Computed values

At the DFT-LDA level, TiGeSi$_{2}$N$_{4}$O$_{2}$ in P1 shows a calculated minimum direct band gap of 2.478 eV.